First-principles data

| Crystal | Symmetry | Functional | Result |
|---|---|---|---|
| AuCaSrSb | F-43m, no. 216 | DFT (PBEsol) | hole mass (harmonic mean over directions) 0.096 m_e; shear modulus (Hill average) 24.37 GPa; Young's modulus (Hill average) 62.29 GPa; elastic constant C11 93.27 GPa; elastic constant C12 23.46 GPa |
| AuBa2O2Br | R-3m, no. 166 | r2SCAN+D3(BJ)-ATM | lowest optical phonon at the zone centre (negative if imaginary) 43.58 cm⁻¹; mean electronic relative permittivity 3.620; long-wavelength refractive index (mean over directions) 1.903; birefringence (extraordinary less ordinary index) 0.013 |